Simulation summary

Task: estimate the DFT-PBEsol result for B3AlPSb3 in R3m.
Answer: bulk modulus 88 GPa